First-principles data

Formula; Case; Functional; Remark; Solute segregation energy from the preferred site in bulk rhodium (negative for binding) [eV]
H diffusion along the coincidence interface of Rh(111) with bcc Ta(110); 6:5 surface cells in registry, relative rotation 19.5°, tantalum strained by -0.4% and -2.4%; r2SCAN meta-GGA; "this method missed its lab check; an idealized interface; metastable, as the host can rebuild around the defect; the defect probably lies lower away from the interface"; -0.15